DFT results

Formula; Case; Method; Remark; Result
GeSe in the amorphous state; reaction Ge-Ge + H2O → Ge-OH + H-Ge of one molecule with one Ge-Ge bond, one 2.65 Å bond screened for low saddle-point energy, nearest neighbours 2 Se plus 2 Ge for the attacked Ge and 2 Se plus 2 Ge for the leaving Ge, whose remaining bonds lie 99°, 108° and 140° from this one; transition-state theory on r2SCAN+rVV10; "not checked against measurements; a learned potential made the glass; the highest of 2 saddles; no tunnelling or back reaction"; log10 of the frequency factor in s⁻¹ at 900 °C, zero-point term included 12.4
GeO₂ in the amorphous state; reaction Ge-O + HCl → Ge-Cl + H-O of one molecule with one Ge-O bond, at a typical Ge–O–Ge linkage of 127°, breaking bond 1.74 Å, target Ge bonded to 4 O, leaving O to 2 Ge; transition-state theory on r2SCAN+rVV10; "not checked against measurements; a learned potential made the glass; other bonds change too; rough, as the saddle's unstable mode wasn't resolved; the attacked bond doesn't fully break; a higher saddle may lie on the way; no tunnelling or back reaction"; log10 of the frequency factor in s⁻¹ at 900 °C, zero-point term included 10.5
As₂Se₃ in the amorphous state; reaction As-As + HCl → As-Cl + H-As of one molecule with one As-As bond, typical single bond, r = 2.5 Å, attacked As (2 Se, 1 As), leaving As (2 Se, 1 As, at 89° and 101° to the bond); transition-state theory on r2SCAN+rVV10; "not checked against measurements; a learned potential made the glass; the highest of 2 saddles; no tunnelling or back reaction"; log10 of the frequency factor in s⁻¹ at 900 °C, zero-point term included 12.4
amorphous GeSe2; reaction Ge-Se + H2S → Ge-SH + H-Se of one molecule with one Ge-Se bond, at one 2.44 Å bond picked for a low transition state, with the attacked Ge bonded to 2 Se, and the leaving Se to 2 Ge at an angle of 94° to the bond; transition-state theory on r2SCAN+rVV10; "not checked against measurements; a learned potential made the glass; the attacked bond doesn't fully break; no tunnelling or back reaction"; "log10 of the frequency factor in s⁻¹ at 25 °C, zero-point term included 14.0; lg k at 400 °C (rate constant k in s⁻¹, reactant molecule already beside the bond) 9.3; log10 per-bond rate (s⁻¹, equilibrated with 1 bar of gas, 400 °C) 2.1; log10 of the frequency factor in s⁻¹ at 400 °C, zero-point term included 13.1; lg k at 900 °C (rate constant k in s⁻¹, reactant molecule already beside the bond) 10.7; log10 per-bond rate (s⁻¹, equilibrated with 1 bar of gas, 900 °C) 3.6"
borophosphosilicate glass with three B and two P to 14 Si (modelled as Si28B6P4O75); reaction P=O + H2 → P(H)-OH of one molecule with one P=O bond, at one 1.45 Å bond picked for a low product, with the attacked P bonded to 4 O, and the double bond's O to 1 P; transition-state theory on r2SCAN+rVV10; "not checked against measurements; the glass is a bond-switching model; other bonds change too; no tunnelling or back reaction"; "log10 of the frequency factor in s⁻¹ at 25 °C, zero-point term included 12.5; lg k at 400 °C (rate constant k in s⁻¹, reactant molecule already beside the bond) -0.7; log10 per-bond rate (s⁻¹, equilibrated with 1 bar of gas, 400 °C) -9.6; log10 of the frequency factor in s⁻¹ at 400 °C, zero-point term included 12.3; lg k at 900 °C (rate constant k in s⁻¹, reactant molecule already beside the bond) 4.7; log10 per-bond rate (s⁻¹, equilibrated with 1 bar of gas, 900 °C) -2.8"
low-k organosilicate glass (SiCOH) with a 1:3 CH3:Si ratio (Si₃₀C₁₀O₅₅H₃₀ supercell); reaction Si-CH3 + H2S → Si-SH + CH4 of one molecule with one Si-CH3 bond, for one 1.84 Å Si–C bond selected for low transition-state energy, attacked Si coordinated by 3 O and 1 C, leaving C by 3 H and 1 Si, at 109°, 111° and 112° to the breaking bond; transition-state theory on r2SCAN+rVV10; "not checked against measurements; the glass is a bond-switching model; no tunnelling or back reaction"; log10 of the frequency factor in s⁻¹ at 900 °C, zero-point term included 11.1
SiOₓ (amorphous, x = 1.5, cell formula Si₄₄O₆₆); reaction Si-O + H2 → Si-H + H-O of one molecule with one Si-O bond, at a typical Si–O–Si linkage of 156°, breaking bond 1.6 Å, target Si bonded to 4 O, leaving O to 2 Si; transition-state theory on r2SCAN+rVV10; "not checked against measurements; the glass is a bond-switching model; the attacked bond doesn't fully break; a higher saddle may lie on the way; no tunnelling or back reaction"; log10 of the frequency factor in s⁻¹ at 900 °C, zero-point term included 11.9
threefold-coordinated (sp²) amorphous BN; reaction B-N + H2 → B-H + H-N of one molecule with one B-N bond, local geometry of one site picked for low-energy transition and final states: 1.51 Å bond from the attacked B (3 N ligands) to the leaving N (bound to 3 B, angles to the bond 105° and 135°); transition-state theory on r2SCAN+rVV10; "not checked against measurements; the glass is a bond-switching model; no tunnelling or back reaction"; log10 of the frequency factor in s⁻¹ at 900 °C, zero-point term included 12.0
organosilicate glass (SiCOH) with CH2 as a quarter of its bridges (modelled as Si32C16O48H32); reaction Si-O + H2S → Si-SH + H-O of one molecule with one Si-O bond, at one 1.62 Å bond picked as typical, with the attacked Si bonded to 3 O and 1 C, and the leaving O to 2 Si at an angle of 133° to the bond; transition-state theory on r2SCAN+rVV10; "not checked against measurements; the glass is a bond-switching model; the attacked bond doesn't fully break; no tunnelling or back reaction"; "log10 of the frequency factor in s⁻¹ at 25 °C, zero-point term included 10.5; lg k at 400 °C (rate constant k in s⁻¹, reactant molecule already beside the bond) -10.4; log10 per-bond rate (s⁻¹, equilibrated with 1 bar of gas, 400 °C) -13.1; log10 of the frequency factor in s⁻¹ at 400 °C, zero-point term included 10.9; lg k at 900 °C (rate constant k in s⁻¹, reactant molecule already beside the bond) -1.2; log10 per-bond rate (s⁻¹, equilibrated with 1 bar of gas, 900 °C) -5.3"
La₂O₃ in the amorphous state; reaction La-O + NH3 → La-NH2 + H-O of one molecule with one La-O bond, at one representative 2.46 Å La–O bond, attacked La coordinated by 7 O, leaving O by 4 La at 104°, 106° and 135° to that bond; transition-state theory on r2SCAN+rVV10; "not checked against measurements; a learned potential made the glass; other bonds change too; includes the molecule's move from another atom, where it may react more easily; the attacked bond doesn't fully break; no tunnelling or back reaction"; "log10 of the frequency factor in s⁻¹ at 25 °C, zero-point term included 15.1; log10 of the frequency factor in s⁻¹ at 400 °C, zero-point term included 14.2; log10 of the frequency factor in s⁻¹ at 900 °C, zero-point term included 14.0"
amorphous Si₄₀C₄₄H₆₀ (SiC:H, [H] = 42 at.%); reaction Si-H + HBr → Si-Br + H2 of one molecule with one Si-H bond, scissile bond 1.49 Å, one site picked for a low-lying TS, Si reaction center bound to 1 H and 3 C, departing H bound to 1 Si; transition-state theory on r2SCAN+rVV10; "not checked against measurements; the glass is a bond-switching model; no tunnelling or back reaction"; "log10 of the frequency factor in s⁻¹ at 25 °C, zero-point term included 13.0; lg k at 400 °C (rate constant k in s⁻¹, reactant molecule already beside the bond) 8.4; log10 per-bond rate (s⁻¹, equilibrated with 1 bar of gas, 400 °C) 0.9; log10 of the frequency factor in s⁻¹ at 400 °C, zero-point term included 13.1; lg k at 900 °C (rate constant k in s⁻¹, reactant molecule already beside the bond) 10.5; log10 per-bond rate (s⁻¹, equilibrated with 1 bar of gas, 900 °C) 3.2"
amorphous SiCN:H with a hydrogen content of 21 at.% (simulation cell Si₄₆N₃₂C₂₆H₂₈); reaction Si-H + HBr → Si-Br + H2 of one molecule with one Si-H bond, for a representative 1.49 Å bond between the Si under attack (bound to 1 H, 1 N, 2 C) and the leaving-group H (bound to 1 Si); transition-state theory on r2SCAN+rVV10; "not checked against measurements; the glass is a bond-switching model; no tunnelling or back reaction"; "log10 of the frequency factor in s⁻¹ at 25 °C, zero-point term included 13.9; log10 of the frequency factor in s⁻¹ at 400 °C, zero-point term included 13.3; log10 of the frequency factor in s⁻¹ at 900 °C, zero-point term included 13.1"
amorphous Hf2Si2O5N2; reaction Si-O + NH3 → Si-NH2 + H-O of one molecule with one Si-O bond, at one 1.61 Å bond picked for a low transition state, with the attacked Si bonded to 3 O and 1 N, and the leaving O to 1 Si and 1 Hf at an angle of 166° to the bond; transition-state theory on r2SCAN+rVV10; "not checked against measurements; a learned potential made the glass; other bonds change too; the highest of 2 saddles; includes the molecule's move from another atom, where it may react more easily; the attacked bond doesn't fully break; a higher saddle may lie on the way; no tunnelling or back reaction"; "log10 of the frequency factor in s⁻¹ at 25 °C, zero-point term included 13.7; log10 of the frequency factor in s⁻¹ at 400 °C, zero-point term included 13.2; log10 of the frequency factor in s⁻¹ at 900 °C, zero-point term included 13.0"
La₂Si₂O₇ in the amorphous state; reaction Si-O + NH3 → Si-NH2 + H-O of one molecule with one Si-O bond, at a representative 1.71 Å Si–O bond, with the attacked Si coordinated by 4 O, and the leaving O by 2 Si and 1 La at 88° and 127° to that bond; transition-state theory on r2SCAN+rVV10; "not checked against measurements; a learned potential made the glass; other bonds change too; the highest of 2 saddles; includes the molecule's move from another atom, where it may react more easily; rough, as the saddle's unstable mode wasn't resolved; a higher saddle may lie on the way; no tunnelling or back reaction"; "log10 of the frequency factor in s⁻¹ at 25 °C, zero-point term included 14.3; log10 of the frequency factor in s⁻¹ at 400 °C, zero-point term included 13.8; log10 of the frequency factor in s⁻¹ at 900 °C, zero-point term included 13.8"
Si₂N₂O in the amorphous state; reaction Si-N + HCl → Si-Cl + H-N of one molecule with one Si-N bond, one 1.73 Å Si-N bond singled out for a low TS, attacked Si center bearing 1 O and 3 N, outgoing N attached to 3 Si with its other bonds 93° and 156° from the one that breaks; transition-state theory on r2SCAN+rVV10; "not checked against measurements; a learned potential made the glass; rough, as the saddle's unstable mode wasn't resolved; the attacked bond doesn't fully break; a higher saddle may lie on the way; no tunnelling or back reaction"; "log10 of the frequency factor in s⁻¹ at 25 °C, zero-point term included 12.2; lg k at 400 °C (rate constant k in s⁻¹, reactant molecule already beside the bond) 7.4; log10 per-bond rate (s⁻¹, equilibrated with 1 bar of gas, 400 °C) -2.6; log10 of the frequency factor in s⁻¹ at 400 °C, zero-point term included 12.3; lg k at 900 °C (rate constant k in s⁻¹, reactant molecule already beside the bond) 9.5; log10 per-bond rate (s⁻¹, equilibrated with 1 bar of gas, 900 °C) 0.6"